clean Co(0001) surface, reaction Hf(NMe2)4 → Hf(NMe2)3* + NMe2* (Hf(NMe2)4 = tetrakis(dimethylamido)hafnium) at a full inhibitor layer of ethanol (bound by EtOH → C2H5O* + ½ H2; 5.4 per nm²), less one molecule per cell,, in-plane cell area 1.47 nm² by rev-vdW-DF2//r2SCAN+rVV10 (remark: not checked against measurements; an unconfirmed saddle; the reference layer relaxed to a lower form) -> apparent activation energy relative to the separated reactants 1.74 eV, activation energy from the adsorbed state 2.29 eV
amorphous indium-zinc oxide (5:1 In:Zn), O atom (neighbours In at 2.06 Å (which has 6 O), In at 2.09 Å (5 O), In at 2.11 Å (6 O); 2.67 Å from the defect) at an O vacancy holding one H (charge -1; as H on metal; the missing O was bonded to 3 In; nearest metals In at 1.9 Å, In at 2.0 Å, In at 2.4 Å, In at 2.7 Å and Zn at 4.0 Å) by HSE06 ΔSCF on r2SCAN geometries (remark: not checked against measurements; a learned potential made the glass; the structure isn't a minimum in HSE06; it may ionize in a larger cell; metals trap two of the electrons, and in HSE06 such forms are almost never as stable as charge +1; without the cell's charged background, about 0.2 eV higher per unit of positive charge) -> oxygen 1s core-level binding energy minus its mean value in the film without defects -1.00 eV
hydroxyl-terminated wurtzite ZnO(0001) with bridging OH at a surface density of 5.6 nm⁻², O atom (in HOZn; bonded to H and Zn, and to Zn of the surface; accepting an H bond from O) of the adsorbed product of the step O-ZnEt* + H2O → O-Zn(OH)* + C2H6 (earlier: ZnEt2 binds at O-H and loses Et as C2H6), θ = 0.92 nm⁻² by PBEsol ΔSCF on r2SCAN+rVV10 geometries (remark: its lab check passed, but had no case like this; the slab has an unscreened polarization field; the slab's own field lowers the top's lines by roughly 0.2 eV against the substrate's; the product may have lower forms) -> O 1s XPS peak position on a binding-energy scale zeroed at the adsorbate-free surface's vacuum level and calibrated with one measured line 534.66 eV, O 1s relative binding energy (substrate line set to zero) 1.14 eV
an extra Al atom in amorphous W2N, relaxed from the largest voids, mean over sites by PBEsol on r2SCAN geometries (remark: not checked against measurements; a learned potential made the glass; the glass settled further at some sites) -> solution energy with bulk aluminum as the reference state -0.29 eV